When the etch step (*O)2SiF2 + CHF3(g) → (*O)SiF3 + *OCHF2 (CHF3 breaking the Si-O back bond) on α-quartz SiO2(0001) with 9.7 × 10¹⁴ F atoms/cm² (in-plane cell area of 1.44 nm²) is calculated with transition-state theory on HSE06-D3(BJ)//r2SCAN+rVV10 with a ωB97M-V cluster correction (remark: r2SCAN+rVV10 missed its lab check on barriers), the log10 of the rate of crossing the barrier in s⁻¹ (from the gas at 1 Torr, per free site, 25 °C) is -50.5, the log10 of the rate of crossing the barrier in s⁻¹ (from the gas at 1 Torr, per free site, 250 °C) is -28.5, the log10 of the rate of crossing the barrier in s⁻¹ (from the gas at 1 Torr, per free site, 600 °C) is -16.6, the log10 of the rate constant of crossing the barrier in s⁻¹ (from the adsorbed state, 25 °C) is -42.0 and the log10 of the rate constant of crossing the barrier in s⁻¹ (from the adsorbed state, 250 °C) is -19.4.
When the reaction SiH4(g) → SiH3* + H* (dissociative adsorption) at the two atoms of one dimer (bare Si and bare Si) on clean silicon (001) 2×1 surface under an equibiaxial in-plane strain of −3.0% (surface supercell of 2.22 nm²) is calculated with transition-state theory on rev-vdW-DF2//r2SCAN+rVV10 (remark: r2SCAN+rVV10 missed its lab check on barriers), the log10 of the rate of crossing the barrier in s⁻¹ (from the gas at 1 Torr, per free site, 400 °C) is 2.4, the log10 of the rate of crossing the barrier in s⁻¹ (from the gas at 1 Torr, per free site, 600 °C) is 2.6, the log10 of the rate of crossing the barrier in s⁻¹ (from the gas at 1 Torr, per free site, 800 °C) is 2.7, the log10 of the rate of crossing the barrier in s⁻¹ (from the gas at 1 Torr, per free site, 1000 °C) is 2.9, the log10 of the rate constant of crossing the barrier in s⁻¹ (from the adsorbed state, 400 °C) is 9.3 and the log10 of the rate constant of crossing the barrier in s⁻¹ (from the adsorbed state, 600 °C) is 9.9.
When the reaction SiH2Cl2(g) → SiH2Cl* + Cl* (dissociative adsorption) at two neighbouring rebonded atoms at a step's foot (bare Ge and bare Ge) on H-covered Si(001)-(2×1) with rebonded SB step edges, apart from the reacting sites (surface supercell of 4.73 nm²) is calculated with transition-state theory on rev-vdW-DF2//r2SCAN+rVV10 (remark: r2SCAN+rVV10 missed its lab check on barriers), the log10 of the rate of crossing the barrier in s⁻¹ (from the gas at 1 Torr, per free site, 400 °C) is 3.5, the log10 of the rate of crossing the barrier in s⁻¹ (from the gas at 1 Torr, per free site, 600 °C) is 3.1, the log10 of the rate of crossing the barrier in s⁻¹ (from the gas at 1 Torr, per free site, 800 °C) is 2.9, the log10 of the rate of crossing the barrier in s⁻¹ (from the gas at 1 Torr, per free site, 1000 °C) is 2.7, the log10 of the rate constant of crossing the barrier in s⁻¹ (from the adsorbed state, 400 °C) is 10.1 and the log10 of the rate constant of crossing the barrier in s⁻¹ (from the adsorbed state, 600 °C) is 10.5.
We ran transition-state theory on RPBE//r2SCAN+rVV10 on the reaction AsH3(g) + H* → AsH2* + H2(g) (exchange with a surface group; the two bonds swap partners) at a surface Ge atom on H-terminated Ge(111) (surface supercell of 1.25 nm²) (remark: not checked against measurements) and found that its log10 of the rate of crossing the barrier in s⁻¹ (from the gas at 1 Torr, per free site, 300 °C) is -13.4, its log10 of the rate of crossing the barrier in s⁻¹ (from the gas at 1 Torr, per free site, 400 °C) is -10.9 and its log10 of the rate of crossing the barrier in s⁻¹ (from the gas at 1 Torr, per free site, 500 °C) is -9.1.